r2SCAN meta-GGA run on ScSbO4 [P21/c] finished: theoretical band gap = 3.0 eV
r2SCAN meta-GGA run on tetragonal Lu3Mg2AlTi2O12 [I4_1/acd] finished: theoretical band gap = 3.6 eV
HSE06 hybrid DFT run on trigonal Na2Ca5Si4S8 [P-3m1] finished: theoretical band gap = 1.5 eV
HSE06 hybrid DFT run on AcRh3O6 [C2/m] finished: theoretical band gap = 3.4 eV
HSE06 hybrid DFT run on CsBaSb [Pnma] finished: theoretical band gap = 1.9 eV
HSE06 hybrid DFT run on orthorhombic CsGa3Sb4 [C222] finished: theoretical band gap = 1.0 eV
HSE06 hybrid DFT run on orthorhombic CsNbB2O6 [Pmn2_1] finished: theoretical band gap = 4.8 eV
DD-r2SCANH with r2SCAN's spin-orbit coupling run on rhombohedral Rb8AuIn11 [R-3c] finished: theoretical band gap = 1.1 eV
HSE06 hybrid DFT run on MgIn2SnO6 [Ibca] finished: theoretical band gap = 3.2 eV
r2SCAN meta-GGA run on K4Dy3BiS8 [R-3m] (remark: 4f levels left out) finished: theoretical band gap = 2.8 eV
HSE06 hybrid DFT run on tetragonal Pb5Cu2Se6 [P4mm] finished: theoretical band gap = 0.7 eV
HSE06 hybrid DFT run on rhombohedral In7GaSe8 [R3m] finished: theoretical band gap = 1.3 eV
r2SCANh run on BiCdO3 [R3] finished: theoretical band gap = 1.8 eV
HSE06 hybrid DFT run on orthorhombic Li2Ti3Pd2AuInAl2 [Imm2] finished: theoretical band gap = 0.9 eV
DD-r2SCANH with spin-orbit coupling run on CsRbGa2TaO5(AsO4) [P21] finished: theoretical band gap = 6.5 eV
HSE06 hybrid DFT run on Cs2MgGeTe4 [C2] finished: theoretical band gap = 2.0 eV
HSE06 hybrid DFT run on orthorhombic BaWO3F2 [Pmmn] finished: theoretical band gap = 5.1 eV
HSE06 hybrid DFT run on monoclinic Li3Ti4Pd2Pt2In3Sn [Cm] finished: theoretical band gap = 0.9 eV
r2SCAN meta-GGA run on cubic ZrPtGe [F-43m] finished: theoretical band gap = 1.3 eV
HSE06 hybrid DFT run on Li5B3C11F2 [P3] finished: theoretical band gap = 0.9 eV
HSE06 hybrid DFT run on monoclinic ScGaNb2O8 [P2] finished: theoretical band gap = 4.6 eV
HSE06 hybrid DFT run on trigonal KGa4AlSnP6 [P3m1] finished: theoretical band gap = 0.9 eV
HSE06 hybrid DFT run on Ag3Sn2Si3P6 [I-43m] finished: theoretical band gap = 0.5 eV
HSE06 hybrid DFT run on NiPd3O8 [C2/m] finished: theoretical band gap = 1.0 eV